{"formula": "rhombohedral ordered Ga₀.₆Al₀.₄Sb", "sg": "R3m", "case": "+3% biaxial strain parallel to (0001)", "xc": "PBE", "cell length a [Å]": 4.533, "c-axis lattice parameter [Å]": 53.12, "calculated density [g/cm^3]": 4.595, "avg. NN distance rNN [Å]": 2.700, "min. Al–1NN distance [Å]": 2.700, "largest Al–ligand distance in the first coordination shell [Å]": 2.749}
{"formula": "monoclinic NbW₃S₅Se₃", "sg": "Pm", "case": "+1.5% biaxial strain parallel to (001)", "xc": "PBE+D3(BJ)", "cell length a [Å]": 5.684, "lattice parameter b [Å]": 3.283, "c-axis lattice parameter [Å]": 12.24, "calculated density [g/cm^3]": 7.577, "avg. NN distance rNN [Å]": 2.457, "min. Nb–1NN distance [Å]": 2.447}
{"formula": "tetragonal ruthenium dioxide (RuO₂)", "sg": "P4₂/mnm", "case": "at p = 3 GPa", "experimental value": "RuO2 (tetragonal, P42/mnm) at ambient pressure: a = 4.51, c = 3.11 Å, density 6.97 g/cm³ (relative density)", "xc": "PBEsol", "cell length a [Å]": 4.447, "c-axis lattice parameter [Å]": 3.089, "calculated density [g/cm^3]": 7.236, "avg. NN distance rNN [Å]": 1.925, "min. Ru–1NN distance [Å]": 1.925, "largest Ru–ligand distance in the first coordination shell [Å]": 1.968}
{"formula": "rhombohedral Na₂TiMoO₆", "sg": "R3", "xc": "PBEsol", "cell length a [Å]": 5.398, "c-axis lattice parameter [Å]": 13.39, "calculated density [g/cm^3]": 4.212, "avg. NN distance rNN [Å]": 1.944}
{"formula": "MnCo3PtNi3", "sg": "P-4m2", "xc": "PBEsol", "cell length a [Å]": 3.556, "c-axis lattice parameter [Å]": 7.111, "calculated density [g/cm^3]": 11.14, "avg. NN distance rNN [Å]": 2.488}
{"formula": "monoclinic La₁₁Co₄Ge₆", "sg": "C2/m", "xc": "PBE", "cell length a [Å]": 18.73, "lattice parameter b [Å]": 4.338, "c-axis lattice parameter [Å]": 14.18, "conventional-cell β [°]": 105.9}
{"formula": "monoclinic W₆C₅", "sg": "C2/m", "xc": "r²SCAN", "cell length a [Å]": 5.292, "lattice parameter b [Å]": 9.181, "c-axis lattice parameter [Å]": 5.271, "calculated density [g/cm^3]": 15.99, "avg. NN distance rNN [Å]": 2.149, "conventional-cell β [°]": 109.4}
{"formula": "antifluorite magnesium plumbide", "case": "at p = 4.5 GPa", "experimental value": "Mg2Pb (anti-fluorite, Fm-3m) at ambient pressure: a = 6.81 Å (298 K); Mg2Pb (antifluorite, Fm-3m) at ambient pressure: density 5.1 g/cm³", "xc": "r²SCAN", "cell length a [Å]": 6.624, "calculated density [g/cm^3]": 5.845, "avg. NN distance rNN [Å]": 2.868, "min. Pb–1NN distance [Å]": 2.868, "largest Pb–ligand distance in the first coordination shell [Å]": 2.868, "volume change [%]": -8.381}
{"formula": "monoclinic Co₄B₃", "sg": "C2/c", "case": "-0.5% uniaxial deformation along [001]", "xc": "PBE", "cell length a [Å]": 6.304, "lattice parameter b [Å]": 4.912, "c-axis lattice parameter [Å]": 7.609, "calculated density [g/cm^3]": 7.695, "avg. NN distance rNN [Å]": 1.961, "min. Co–1NN distance [Å]": 1.991}
{"formula": "rhombohedral VTaC₂", "sg": "R3̄m", "case": "-0.5% biaxial strain parallel to (0001)", "xc": "PBE", "cell length a [Å]": 3.061, "c-axis lattice parameter [Å]": 14.92, "calculated density [g/cm^3]": 10.54, "avg. NN distance rNN [Å]": 2.143, "min. Ta–1NN distance [Å]": 2.197, "largest Ta–ligand distance in the first coordination shell [Å]": 2.197}
{"formula": "rhombohedral SnSi₄CGe₄", "sg": "R3m", "case": "at p = 2 GPa", "xc": "PBEsol", "cell length a [Å]": 3.799, "c-axis lattice parameter [Å]": 47.49, "calculated density [g/cm^3]": 4.477, "avg. NN distance rNN [Å]": 2.301, "min. Si–1NN distance [Å]": 2.239, "largest Si–ligand distance in the first coordination shell [Å]": 2.378}
{"formula": "hexagonal ordered W₀.₇₅Mo₀.₂₅Se₂", "sg": "P6̄m2", "case": "+1.5% uniaxial deformation along [11̄00]", "xc": "rev-vdW-DF2", "cell length a [Å]": 3.338, "c-axis lattice parameter [Å]": 26.08, "calculated density [g/cm^3]": 8.520, "avg. NN distance rNN [Å]": 2.544, "min. W–1NN distance [Å]": 2.546, "largest W–ligand distance in the first coordination shell [Å]": 2.558}
{"formula": "Cr3GaB4", "sg": "Pmmm", "case": "+3.6% biaxial strain in the (001) plane", "xc": "PBEsol", "cell length a [Å]": 3.019, "lattice parameter b [Å]": 3.034, "c-axis lattice parameter [Å]": 7.864, "calculated density [g/cm^3]": 6.200, "avg. NN distance rNN [Å]": 1.960, "strain along the (001) plane normal [%]": -2.379}
{"formula": "monoclinic Ta₆WC₇", "sg": "C2/m", "xc": "r²SCAN", "cell length a [Å]": 9.966, "lattice parameter b [Å]": 4.445, "c-axis lattice parameter [Å]": 7.050, "calculated density [g/cm^3]": 14.54, "avg. NN distance rNN [Å]": 2.214, "conventional-cell β [°]": 98.14}
{"formula": "trigonal ordered In₀.₅Al₀.₂₅Ga₀.₂₅S₀.₂₅Se₀.₇₅", "sg": "P3m1", "case": "-0.8% uniaxial deformation along [11̄00]", "xc": "PBE+D3(BJ)", "cell length a [Å]": 3.813, "c-axis lattice parameter [Å]": 16.38, "calculated density [g/cm^3]": 4.768, "avg. NN distance rNN [Å]": 2.529, "min. Se–1NN distance [Å]": 2.472, "largest Se–ligand distance in the first coordination shell [Å]": 2.620}
{"formula": "alpha-cristobalite silica", "sg": "P4₃2₁2", "experimental value": "a = 4.972, c = 6.922 Å (α-cristobalite), density 2.26 g/cm³ (cristobalite, X-ray density, phase in fly ash sintered at 1200 C, X-ray diffraction)", "xc": "LDA", "cell length a [Å]": 4.957, "c-axis lattice parameter [Å]": 6.885, "calculated density [g/cm^3]": 2.359, "avg. NN distance rNN [Å]": 1.613, "min. Si–1NN distance [Å]": 1.613, "largest Si–ligand distance in the first coordination shell [Å]": 1.614}